formula & space group & system & theory & remark & result \\
\hline
defect chalcopyrite ZnGa$_{2}$Se$_{4}$ & - & lithium at the zinc position & r²SCAN with HSE06 band edges & further charges may be stable & unpaired electrons (charge 0) 1; unpaired electrons (charge -1) 0.00 \\
Mg2GeO4 & Pnma & F on O's site, site 8d at 0.16 0.52 0.27, in the growth that favours it most & r²SCAN with HSE06 band edges & further charges may be stable & formation energy with Fermi level in mid gap 0.50 eV \\